formula & symmetry & case & method & remark & result \\
\hline
SrBiFeZrO$_{6}$ & R3 & - & PET-OMat-S (machine-learned potential) & not the ground state & shear modulus (Hill average) 59.16 GPa; Young's modulus (Hill average) 152.1 GPa; elastic constant C11 226.7 GPa; elastic constant C12 109.2 GPa; elastic constant C13 61.98 GPa; elastic constant C33 168.7 GPa \\
La$_{3}$NiO & Pm-3m & - & MACE-MPA-0 (machine-learned potential) & - & shear modulus (Hill average) 27.16 GPa; Young's modulus (Hill average) 72.11 GPa; elastic constant C11 112.8 GPa; elastic constant C12 47.92 GPa; elastic constant C44 24.12 GPa; Poisson's ratio (Hill average) 0.327 \\
SrAl2PtO6 & R-3 & - & MACE-MPA-0 (machine-learned potential) & - & shear modulus (Hill average) 51.16 GPa; Young's modulus (Hill average) 133.3 GPa; elastic constant C11 277.8 GPa; elastic constant C12 102.7 GPa; elastic constant C13 43.80 GPa; elastic constant C33 148.9 GPa \\
BaCa$_{5}$ZrO$_{8}$ & Immm & - & rigid-ion Morse (force field) & - & shear modulus (Hill average) 49.71 GPa; Young's modulus (Hill average) 125.9 GPa; Poisson's ratio (Hill average) 0.266; longitudinal speed of sound in a polycrystal 6.276 km/s; transverse speed of sound in a polycrystal 3.543 km/s; elastic Debye temperature 469.9 K \\
Ti$_{3}$NbMn$_{4}$ & C2/m & - & PET-OMat-S (machine-learned potential) & - & shear modulus (Hill average) 64.29 GPa; Young's modulus (Hill average) 171.6 GPa; highest zone-centre vibration of the computed cell 285.6 cm⁻¹; energy relative to the Fmmm order 2.217 meV/atom; Poisson's ratio (Hill average) 0.335; longitudinal speed of sound in a polycrystal 6.088 km/s \\
Si$_{3}$P$_{4}$ & P-43m & at the lattice parameters of Si$_{3}$As$_{4}$ & DFT-r2SCAN & - & shear modulus (Hill average) 46.58 GPa; Young's modulus (Hill average) 103.5 GPa; elastic constant C11 92.53 GPa; elastic constant C12 20.11 GPa; elastic constant C44 55.14 GPa \\
Ag6TeO6 & R-3 & - & SevenNet-0 (machine-learned potential) & doubtful: it relaxed to a cell whose proportions differ from the given one's by over 8% & shear modulus (Hill average) 10.79 GPa; Young's modulus (Hill average) 29.94 GPa; elastic constant C11 63.29 GPa; elastic constant C12 31.47 GPa; elastic constant C13 40.79 GPa; elastic constant C33 47.68 GPa \\
Ti$_{3}$Ge & Pm-3n & - & PET-OMat-S (machine-learned potential) & - & shear modulus (Hill average) 46.72 GPa; Young's modulus (Hill average) 123.5 GPa; elastic constant C11 192.4 GPa; elastic constant C12 76.82 GPa; elastic constant C44 40.52 GPa; Poisson's ratio (Hill average) 0.322 \\
YScTl$_{2}$S$_{4}$ & P2/m & - & PET-OMAD-S (machine-learned potential) & - & shear modulus (Hill average) 29.01 GPa; Young's modulus (Hill average) 73.50 GPa; Poisson's ratio (Hill average) 0.267; longitudinal speed of sound in a polycrystal 3.936 km/s; transverse speed of sound in a polycrystal 2.220 km/s; elastic Debye temperature 256.1 K \\
LaYO$_{3}$ & Imma & - & DFT-r2SCAN & - & shear modulus (Hill average) 60.16 GPa; Young's modulus (Hill average) 157.3 GPa; Poisson's ratio (Hill average) 0.307; longitudinal speed of sound in a polycrystal 6.041 km/s; transverse speed of sound in a polycrystal 3.187 km/s \\
KVCl$_{6}$ & F-43m & - & SevenNet-0 (machine-learned potential) & - & shear modulus (Hill average) 2.34 GPa; Young's modulus (Hill average) 6.44 GPa; elastic constant C11 10.52 GPa; elastic constant C12 7.75 GPa; elastic constant C44 3.32 GPa; Poisson's ratio (Hill average) 0.376 \\
MgAl$_{2}$SnO$_{6}$ & P-3m1 & - & rev-vdW-DF2 & - & shear modulus (Hill average) 58.71 GPa; Young's modulus (Hill average) 144.0 GPa; elastic constant C11 291.5 GPa; elastic constant C12 98.11 GPa; elastic constant C13 46.01 GPa; elastic constant C33 63.35 GPa \\
In$_{4}$Ga$_{2}$P$_{5}$As & P3m1 & - & GFN1-xTB (tight binding) & - & shear modulus (Hill average) 26.96 GPa; Young's modulus (Hill average) 71.27 GPa; elastic constant C11 102.9 GPa; elastic constant C12 48.12 GPa; elastic constant C13 43.76 GPa; elastic constant C33 123.4 GPa \\
In3AlGa2P3Sb3 & P31m & on the lattice of In3AlGa2As3Sb3 & DFT-PBEsol & - & shear modulus (Hill average) 29.07 GPa; Young's modulus (Hill average) 71.75 GPa; elastic constant C11 87.56 GPa; elastic constant C12 28.17 GPa; elastic constant C13 17.44 GPa; elastic constant C33 103.3 GPa \\
Ga$_{4}$AlN$_{3}$As$_{2}$ & Cm & - & PET-OMAD-S (machine-learned potential) & - & shear modulus (Hill average) 60.83 GPa; Young's modulus (Hill average) 155.4 GPa; Poisson's ratio (Hill average) 0.278; Vickers hardness (empirical estimate) 9.186 GPa; longitudinal speed of sound in a polycrystal 5.971 km/s; transverse speed of sound in a polycrystal 3.313 km/s \\
Eu$_{2}$InBi$_{5}$ & I4/mmm & - & PET-OMat-S (machine-learned potential) & not the ground state & shear modulus (Hill average) 13.40 GPa; Young's modulus (Hill average) 36.47 GPa; elastic constant C11 65.00 GPa; elastic constant C12 41.24 GPa; elastic constant C13 30.88 GPa; elastic constant C33 60.10 GPa \\